DFT results

With DFT-PBEsol, we obtain for ZrVPb (#139) a lowest optical phonon at the zone centre (negative if imaginary) of 58.22 cm⁻¹.
Calculations on Au3Zn2 (#139) with DFT-PBEsol yield an energy of formation of -0.2 eV per atom.